r2SCAN run on interstitially dissolved oxygen at the asymmetric 86° boundary between (8 -9 1 5) and (4 -3 -1 -15) facing planes in hcp ruthenium, stability rank 1 (of 143 sites, from the most stable down) by ML interatomic potential, 0.97 solute atoms per nm² of area (remark: not checked against measurements) finished: E_seg relative to the most stable site in bulk Ru (negative if bound) = -2.10 eV